GFN1-xTB (tight binding) gives SnSi3C2Ge2 (Pm) (under 15 GPa) (remark: doubtful: it relaxed to a cell whose proportions differ from the given one's by over 8%) a mean density of states in a window of roughly ±0.2 eV centred on EF of 0.195 states/eV per atom.
r2SCAN predicts that Ta2NbMoP4 (Pmm2) has a mean density of states in a window of roughly ±0.2 eV centred on EF of 0.306 states/eV per atom.
r²SCAN+rVV10 predicts that SnReS4 (P2/m) has a mean density of states in a window of roughly ±0.2 eV centred on EF of 0.623 states/eV per atom.
PBEsol gives MoCu (P4/mmm) a mean density of states in a window of roughly ±0.2 eV centred on EF of 0.683 states/eV per atom and an average electron speed at the Fermi level of 5.655 10⁵ m/s.
optB88-vdW predicts that Sr2RuSnO6 (I4/m) has a mean density of states in a window of roughly ±0.2 eV centred on EF of 0.502 states/eV per atom, an electron spin polarization in an energy window around EF of -99.78 % and a maximum spin magnetic moment on a single atom of 1.379 Bohr magnetons.
LDA predicts that B2 VRu (Pm-3m) has a mean density of states in a window of roughly ±0.2 eV centred on EF of 1.494 states/eV per atom and an average electron speed at the Fermi level of 3.257 10⁵ m/s.
PBE predicts that SnSi3 (P3m1) (on the lattice of GeSi3) has a mean density of states in a window of roughly ±0.2 eV centred on EF of 0.103 states/eV per atom, a Hill shear modulus of 39.37 GPa, an E_VRH of 105.8 GPa, an elastic tensor component C11 of 165.3 GPa, an elastic tensor component C12 of 98.13 GPa and an elastic tensor component C13 of 66.91 GPa.
r2SCAN gives RbBi2 (Fd-3m) (on the lattice of CsBi2) (remark: doubtful) a mean density of states in a window of roughly ±0.2 eV centred on EF of 0.656 states/eV per atom.
PBE+D3(BJ) gives TaPtAs2Br2 (Pm) (+1% uniaxial strain along [010]) a mean density of states in a window of roughly ±0.2 eV centred on EF of 0.383 states/eV per atom.
PBE gives ZrTi2PtSi4 (Pm) (uniaxial [010] strain of -1.5%) a mean density of states in a window of roughly ±0.2 eV centred on EF of 0.454 states/eV per atom, a strain energy of 1.286 meV/atom and an axial stress under uniaxial loading (tensile positive) of -1.678 GPa.
r2SCAN gives Ti2CrN3 (P-3m1) (fixed Ti2MoN3 cell) a mean density of states in a window of roughly ±0.2 eV centred on EF of 0.388 states/eV per atom, an electron spin polarization in an energy window around EF of -6.91 % and a maximum spin magnetic moment on a single atom of 2.655 Bohr magnetons.
LDA predicts that AlCoPtNi (Pmmm) has a mean density of states in a window of roughly ±0.2 eV centred on EF of 1.110 states/eV per atom, an average electron speed at the Fermi level of 2.344 10⁵ m/s, an electron spin polarization in an energy window around EF of -44.97 % and a maximum spin magnetic moment on a single atom of 1.098 Bohr magnetons.
RPBE gives Ti4GaC2Bi (P-6m2) (uniaxial [0001] strain of +0.75%) a mean density of states in a window of roughly ±0.2 eV centred on EF of 0.495 states/eV per atom, a strain energy of 0.244 meV/atom and an axial stress under uniaxial loading (tensile positive) of 1.324 GPa.
r2SCAN gives TiMo (Cmmm) (uniaxial [010] strain of -2.4%) a mean density of states in a window of roughly ±0.2 eV centred on EF of 1.223 states/eV per atom and an average electron speed at the Fermi level of 4.360 10⁵ m/s.
WC gives gold (Au) (Fm-3m) a mean density of states in a window of roughly ±0.2 eV centred on EF of 0.297 states/eV per atom and an average electron speed at the Fermi level of 13.10 10⁵ m/s.
PBEsol gives Lu4IrAuAg2 (R-3m) (-2.4% uniaxial strain along [0001]) a mean density of states in a window of roughly ±0.2 eV centred on EF of 0.558 states/eV per atom, a strain energy of 5.331 meV/atom and an axial stress under uniaxial loading (tensile positive) of -3.610 GPa.